hexagonal MoNb₂N₃ (P6₃/mmc)
functional: DFT (r2SCAN)
mean atomic volume: 10 Å³/atom

orthorhombic LaYSe₃ (Pnma)
functional: optB88-vdW
calculated lowest direct band-gap energy E_dir: 1.786 eV

monoclinic Pd₃Pt₃Ag₂ (P2/m)
functional: PET-OMAD-S (machine-learned potential)
polycrystalline transverse sound velocity: 1.926 km s⁻¹
elastic-constant Debye temperature T_D: 261.4 K

tetragonal ordered CsBaAs₀.₅Sb₀.₅ (P4mm), pressure: 2 GPa
functional: r2SCAN+D4
mean atomic volume: 44 Å³/atom

trigonal ordered K₀.₅Na₀.₅AgTe (P-3m1)
functional: MACE-MPA-0 (machine-learned potential)
G_VRH: 12.82 GPa
Young's modulus (Voigt–Reuss–Hill average): 33.01 GPa
elastic stiffness coefficient c11: 64.95 GPa
elastic stiffness coefficient c12: 30.10 GPa
elastic stiffness coefficient c13: 13.65 GPa
elastic stiffness coefficient c33: 24.55 GPa

tetragonal Sr₂GaAuN (P4/mmm)
functional: DFT (r2SCAN)
formation energy from the elements: -0.6 eV per atom

scrutinyite-type SnO₂, (001) biaxial strain, ε = +2.4%
functional: DFT (PBEsol)
lowest q = 0 optical phonon frequency ν_opt (minus sign if imaginary): 134.6 1/cm

tetragonal Au₂ZnGeSe₄ (I-42m)
functional: DFT (r2SCAN)
D(E) averaged from about 0.2 eV below to about 0.2 eV above E_F: 0.049 states/eV per atom

rhombohedral Ba₂AgAs (R3m)
functional: DFT (PBEsol)
elastic-constant Debye temperature T_D: 147.3 K

tetragonal Nb₂CuSn (P4/mmm)
functional: hybrid DFT (HSE06)
mean atomic volume: 17 Å³/atom

monoclinic Na₂YScSe₄ (P2/m)
functional: DFT (PBEsol)
remark: doubtful
effective mass of electrons: 0.59 m₀

hexagonal ordered W₀.₂₅Mo₀.₇₅Se₂ (P-6m2), +1.5% axial strain in the [11-20] direction
functional: vdW-DF-cx
E_strain: 2.340 meV per atom
σ (uniaxial, tension positive): 2.493 GPa

hexagonal Zr₂S (P6₃/mmc), +0.75% axial strain in the [0001] direction
functional: DFT-LDA
D(E) averaged from about 0.2 eV below to about 0.2 eV above E_F: 0.450 states/eV per atom
E_strain: 0.899 meV per atom
σ (uniaxial, tension positive): 1.626 GPa

tetragonal Cs₅AgCl₄ (I4/mmm), -0.8% axial strain in the [001] direction
functional: PBEsol+D3(BJ)
mean atomic volume: 40 Å³/atom

Cd5S2Se2Te (Imm2)
functional: DFT-LDA
formation energy from the elements: -0.5 eV per atom

Ta2GaC (R-3m)
functional: DFT (r2SCAN)
mean atomic volume: 14 Å³/atom